DFT results

Q: What does HISS give for a V_O–F complex near the a-Al2O3/β-Ga2O3(-201) interface (1.0 Å from interface 2 on the amorphous Al2O3 side) (remark: one site in one model; a lower structure may be missing; not checked against measurements)?
A: The passivation reaction energy (negative if exothermic) exchanging atoms with F2 molecules (Fermi level at mid-gap of β-Ga2O3) is -3.83 eV and the passivation reaction energy (negative if exothermic) from HF, releasing 1/2 H2 (Fermi level at mid-gap of β-Ga2O3) is -0.79 eV.

Task: estimate the hybrid DFT (HSE06) result for an N dangling bond back-bonded to two Si with F added, near the interface of Si3N4 with the polar faces of Al0.25Ga0.75N (3.3 Å inside a-Si3N4, from interface 1, the metal face (0001) of Al0.25Ga0.75N against Si3N4) (remark: one site in one model; the defect moves or rebonds away from this site; the site was built around H, so may be tight; a lower structure may be missing; the passivant doesn't stay bonded at the defect; not checked against measurements).
Answer: passivation reaction energy (negative if exothermic) exchanging atoms with F2 molecules (Fermi level at mid-gap of Al0.25Ga0.75N) -1.10 eV and passivation reaction energy (negative if exothermic) from HF, releasing 1/2 H2 (Fermi level at mid-gap of Al0.25Ga0.75N) 1.80 eV